Computed values

We ran PBEsol ΔSCF on r²SCAN+rVV10 geometries on a C atom (bonded to 4 F) of intact adsorbed CF4 on clean (0001) face of Al2O3 in the alpha phase (adsorbate coverage of 0.73 per nm²) (remark: not checked against measurements; less sure, as electrons probably drifted into a level that the hole pulls down) and found that its carbon 1s core-electron binding energy shift (ΔCEBE) from C bonded to 4 F in gaseous CF4 is -0.33 eV.